Zn6Y2Ge3 (P-62m) by r2SCAN meta-GGA → minimum zinc–germanium bond distance d_min 2.46 Å, nearest-neighbour spacing d(Zn–Zn) 2.48 Å, minimum yttrium–germanium bond distance d_min 3.07 Å
MgSc2 (P-3m1) by r2SCAN meta-GGA → nearest-neighbour spacing d(Sc–Sc) 3.20 Å, nearest-neighbour spacing d(Mg–Mg) 3.27 Å
ZnSnO3 (Pnma) by r2SCAN meta-GGA → minimum zinc–oxygen bond distance d_min 2.00 Å, minimum tin–oxygen bond distance d_min 2.03 Å
AuAsF7 (Imma) by r2SCAN meta-GGA → minimum arsenic–fluorine bond distance d_min 1.72 Å, minimum gold–fluorine bond distance d_min 2.03 Å
BaAsN (C2/m) by r2SCAN+rVV10 → nearest-neighbour spacing d(N–N) 1.16 Å, nearest-neighbour spacing d(As–As) 2.58 Å, minimum barium–nitrogen bond distance d_min 2.82 Å
Al5Ga5Zn2 (C2/m) by r2SCAN meta-GGA → minimum zinc–aluminum bond distance d_min 2.61 Å, minimum gallium–aluminum bond distance d_min 2.67 Å, nearest-neighbour spacing d(Ga–Ga) 2.73 Å
OsAg3F8 (P2) by r2SCAN+rVV10 → minimum osmium–fluorine bond distance d_min 1.88 Å, minimum silver–fluorine bond distance d_min 2.18 Å
MgCa4Sr (Pmma) by r2SCAN meta-GGA → minimum calcium–magnesium bond distance d_min 3.47 Å, minimum strontium–magnesium bond distance d_min 3.82 Å
Al2AgRbBr8 (P-3) by r2SCAN+rVV10 → minimum aluminum–bromine bond distance d_min 2.30 Å, minimum silver–bromine bond distance d_min 2.85 Å, minimum rubidium–bromine bond distance d_min 3.83 Å
Am2Se2S (Cmcm) by r2SCAN+rVV10 → minimum americium–sulfur bond distance d_min 2.69 Å, minimum americium–selenium bond distance d_min 2.88 Å
AuNiSb2 (P-3m1) by r2SCAN meta-GGA → minimum nickel–antimony bond distance d_min 2.65 Å, minimum nickel–gold bond distance d_min 2.70 Å
RhCoTlSe3 (P21/m) by r2SCAN meta-GGA → minimum cobalt–selenium bond distance d_min 2.36 Å, minimum rhodium–selenium bond distance d_min 2.47 Å, minimum thallium–selenium bond distance d_min 3.26 Å
BaOs2O8 (C2/m) by r2SCAN+rVV10 → minimum osmium–oxygen bond distance d_min 1.74 Å, minimum barium–oxygen bond distance d_min 2.78 Å
PtCo3Sc2 (P63/mmc) by r2SCAN meta-GGA → nearest-neighbour spacing d(Co–Co) 2.36 Å, minimum cobalt–platinum bond distance d_min 2.61 Å, minimum scandium–cobalt bond distance d_min 2.85 Å
Li2PbTa2O7 (I4/mmm) by r2SCAN meta-GGA → minimum tantalum–oxygen bond distance d_min 1.87 Å, minimum lithium–oxygen bond distance d_min 2.06 Å, minimum lead–oxygen bond distance d_min 2.79 Å
GaNiSi (P4/nmm) by r2SCAN meta-GGA → minimum nickel–silicon bond distance d_min 2.30 Å, minimum nickel–gallium bond distance d_min 2.46 Å
NpAg5O5 (C2/m) by r2SCAN meta-GGA → minimum neptunium–oxygen bond distance d_min 1.94 Å, minimum silver–oxygen bond distance d_min 2.33 Å
ReLaSrN4 (P21/m) by r2SCAN meta-GGA → minimum rhenium–nitrogen bond distance d_min 1.80 Å, minimum lanthanum–nitrogen bond distance d_min 2.47 Å, minimum strontium–nitrogen bond distance d_min 2.66 Å
Zr3SrN4 (R-3m) by r2SCAN meta-GGA → minimum zirconium–nitrogen bond distance d_min 2.23 Å, minimum strontium–nitrogen bond distance d_min 2.62 Å
Ir3Ba2SbO12 (C2) by r2SCAN meta-GGA → minimum iridium–oxygen bond distance d_min 1.90 Å, minimum antimony–oxygen bond distance d_min 1.96 Å, minimum barium–oxygen bond distance d_min 2.71 Å
Fr3P2Cl9 (P-3m1) by r2SCAN+rVV10 → minimum phosphorus–chlorine bond distance d_min 2.22 Å, minimum francium–chlorine bond distance d_min 3.52 Å
YHo2K3Se6 (C2/m) by r2SCAN+rVV10 → minimum holmium–selenium bond distance d_min 2.86 Å, minimum yttrium–selenium bond distance d_min 2.87 Å, minimum potassium–selenium bond distance d_min 3.26 Å
TaZr2Hf3N6 (C2/m) by r2SCAN meta-GGA → minimum hafnium–nitrogen bond distance d_min 2.22 Å, minimum tantalum–nitrogen bond distance d_min 2.28 Å, minimum zirconium–nitrogen bond distance d_min 2.29 Å
SnCu8Mg3 (R3m) by r2SCAN meta-GGA → nearest-neighbour spacing d(Cu–Cu) 2.45 Å, minimum magnesium–copper bond distance d_min 2.86 Å, minimum copper–tin bond distance d_min 2.89 Å
AmAgCs2Cl6 (Fm-3m) by r2SCAN+rVV10 → minimum silver–chlorine bond distance d_min 2.68 Å, minimum americium–chlorine bond distance d_min 2.69 Å, minimum cesium–chlorine bond distance d_min 3.80 Å
Ga3MnTi6 (P21/m) by r2SCAN meta-GGA → minimum titanium–manganese bond distance d_min 2.53 Å, minimum titanium–gallium bond distance d_min 2.61 Å, nearest-neighbour spacing d(Ti–Ti) 2.73 Å
BaCaAg2Bi2 (P-3m1) by r2SCAN+rVV10 → minimum silver–bismuth bond distance d_min 2.86 Å, minimum calcium–silver bond distance d_min 3.23 Å, minimum barium–bismuth bond distance d_min 3.60 Å
KNpSnCl6 (P-31c) by r2SCAN+U → minimum neptunium–chlorine bond distance d_min 2.77 Å, minimum tin–chlorine bond distance d_min 2.84 Å, minimum potassium–chlorine bond distance d_min 3.17 Å
NiCo2La8 (Cm) by r2SCAN meta-GGA → minimum lanthanum–cobalt bond distance d_min 2.52 Å, minimum lanthanum–nickel bond distance d_min 2.64 Å
Sn2Ti6Sb (P-62m) by r2SCAN meta-GGA → minimum titanium–antimony bond distance d_min 2.66 Å, minimum titanium–tin bond distance d_min 2.73 Å
La8As3Se5 (R-3m) by r2SCAN+rVV10 → minimum lanthanum–arsenic bond distance d_min 3.02 Å, minimum lanthanum–selenium bond distance d_min 3.06 Å
Sr3Ni2Zn9 (Immm) by r2SCAN meta-GGA → minimum nickel–zinc bond distance d_min 2.48 Å, nearest-neighbour spacing d(Zn–Zn) 2.53 Å, minimum strontium–nickel bond distance d_min 3.20 Å, minimum strontium–zinc bond distance d_min 3.21 Å